{"formula": "La2MgO4", "sg": "Cmce", "xc": "DFT-HSE06", "calculated E_gap [eV]": 4.85}
{"formula": "K2MgSiO4", "sg": "Pca21", "xc": "DFT-HSE06", "calculated E_gap [eV]": 5.81}
{"formula": "KGe3As3", "sg": "Pbam", "xc": "DFT-HSE06", "calculated E_gap [eV]": 1.68}
{"formula": "Ga(SH)S", "sg": "Pna2_1", "xc": "r²SCAN+rVV10", "calculated E_gap [eV]": 2.95}
{"formula": "Ag2MgGeTe4", "sg": "I-42m", "xc": "DFT-HSE06", "calculated E_gap [eV]": 0.77}
{"formula": "Cd(C5H3O2N2)(N3)", "sg": "P2_1/c", "xc": "DFT-HSE06", "calculated E_gap [eV]": 3.61}
{"formula": "cesium tin selenide Cs2SnSe3", "sg": "C2/m", "xc": "an optimally tuned hybrid with spin-orbit coupling", "calculated E_gap [eV]": 3.71}
{"formula": "Ge4TeSe3", "sg": "R3m", "xc": "DFT-HSE06", "calculated E_gap [eV]": 0.37}
{"formula": "cesium mercury selenide Cs2Hg3Se4", "sg": "Ibam", "xc": "DFT-HSE06", "calculated E_gap [eV]": 2.28, "measured": "band gap = 2.6 eV"}
{"formula": "gadolinium aluminum oxide Gd3AlO6", "sg": "Cmc2_1", "xc": "DFT-HSE06", "calculated E_gap [eV]": 5.84}
{"formula": "calcium copper fluoride Ca26CuF54", "sg": "Immm", "xc": "DFT-HSE06", "calculated E_gap [eV]": 4.99}
{"formula": "ZrSbH", "sg": "P4/nmm", "xc": "HSE06 with spin-orbit coupling", "calculated E_gap [eV]": 0.00}